DFT results

According to r²SCAN+SOC, a (1 1 0) slab of Rb₄HfTe₄ in I-42m, No. 121 (20.9 Å film) (remark: doubtful: it includes the strain energy of another functional's geometry) has a surface energy of 0.21 J/m². At the r²SCAN+SOC level, the (10-10) surface of Ti2CSb in P63/mmc (11.1 Å film) (remark: doubtful: it includes the strain energy of another functional's geometry) shows a surface energy of 2.16 J/m². According to HSE, a (11-20) slab of Ti₄ZnGeC₂ in P-6m2, No. 187 (4.6 Å film) (remark: doubtful: it includes the strain energy of another functional's geometry) has a surface energy of 2.44 J/m². According to PET-OMat-S (machine-learned potential), a (1 1 0) slab of V₃W₆Cr₂ in C2/m, No. 12 (12.7 Å film) has a surface energy of 3.19 J/m². According to PET-MAD-S 1.6 (machine-learned potential), a (0 1 0) slab of Pb₅HgTe₆ in C2/m, No. 12 (13.5 Å film) has a surface energy of 0.23 J/m². At the SevenNet-l3i5 (machine-learned potential) level, a (1 0 0) slab of EuPtGe₃ in I4mm, No. 107 (8.9 Å film) shows a surface energy of 0.60 J/m². At the PET-OMat-S (machine-learned potential) level, a (11-20) slab of VFe₄AlSi₂ in R-3m, No. 166 (3.9 Å film) shows a surface energy of 2.22 J/m². At the WC level, a (1 1 0) slab of FeNi₂ in I4/mmm, No. 139 (7.0 Å film) (remark: doubtful: it includes the strain energy of another functional's geometry) shows a surface energy of 2.90 J/m².